Computed values

Calculations on a 2D sheet of MoReS4 (both in-plane lattice constants changed by +1.6%) with DFT-r2SCAN yield an E_vac − EF of 4.58 eV. Calculations on a 2D sheet of NiO (nickelous oxide) with DFT-PBEsol yield an E_vac − EF of 4.97 eV. Calculations on a 2D sheet of GaSb (gallium(III) antimonide) with DFT-PBE yield an E_vac − EF of 4.53 eV. With DFT-PBEsol, we obtain for a sheet of FeNi2Cl6 an E_vac − EF of 5.47 eV. With DFT-r2SCAN, we obtain for a 2D sheet of TaNbMo2Se8 (uniaxial strain εyy = +0.75%, y in-plane and ⊥ shortest lattice vector) an E_vac − EF of 5.64 eV. With DFT-PBE, we obtain for a sheet of TiSTe (+1% biaxial strain in its plane) (remark: doubtful) an E_vac − EF of 5.00 eV. With DFT-PBE, we obtain for a 2D sheet of PdTa2S4Se2 an E_vac − EF of 5.50 eV. Calculations on a sheet of TiSSe (on the lattice of MoSSe) with DFT-PBEsol (remark: doubtful) yield an E_vac − EF of 4.95 eV. Calculations on a 2D sheet of MoReSe3S (uniaxially strained by +2.4% along a shortest lattice vector, transverse dimensions unchanged) with DFT (LDA) yield an E_vac − EF of 4.42 eV. Calculations on a 2D sheet of ZnIn2S4 (zinc thioindate) (both in-plane lattice constants changed by +1.2%) with DFT-PBE (remark: doubtful) yield an E_vac − EF of 4.48 eV. Calculations on a 2D sheet of Ga2SeTe2 with DFT-PBE yield an E_vac − EF of 4.84 eV. With DFT-r2SCAN, we obtain for a sheet of GeInSbTe4 (remark: doubtful) an E_vac − EF of 4.32 eV. With DFT-PBEsol, we obtain for a 2D sheet of C (carbon) (remark: doubtful) an E_vac − EF of 4.31 eV. With DFT-PBEsol, we obtain for a sheet of TiSnS2Se2 an E_vac − EF of 5.93 eV. Calculations on a 2D sheet of WVTe4 with DFT (LDA) (remark: doubtful) yield an E_vac − EF of 5.00 eV. Calculations on a 2D sheet of TiMoSe2Te2 (same cell size and shape as WMoSe2Te2) with DFT-PBE yield an E_vac − EF of 4.53 eV. Calculations on a 2D sheet of NbWTe4 (both in-plane lattice constants changed by +3%) with DFT-PBE yield an E_vac − EF of 4.97 eV. With DFT-HSE06, we obtain for a 2D sheet of SnSeTe (remark: doubtful: this k-mesh is coarse for a metal) an E_vac − EF of 5.17 eV. Calculations on a sheet of ZrCl (+1.6% biaxial strain in its plane) with DFT (LDA) yield an E_vac − EF of 4.03 eV. With DFT-PBE, we obtain for a 2D sheet of HfSeTe (same cell size and shape as MoSeTe) an E_vac − EF of 4.35 eV. With DFT-PBEsol, we obtain for a sheet of MnPTe3 an E_vac − EF of 4.36 eV. With DFT-PBEsol, we obtain for a 2D sheet of WMoTe4 (both in-plane lattice constants changed by +0.75%) an E_vac − EF of 4.53 eV. With DFT-PBE, we obtain for a sheet of TaPtS3Se (-2% biaxial strain in its plane) (remark: doubtful) an E_vac − EF of 4.88 eV. Calculations on a sheet of CrSSe (on the lattice of VSSe) with MS2 (remark: doubtful) yield an E_vac − EF of 5.74 eV.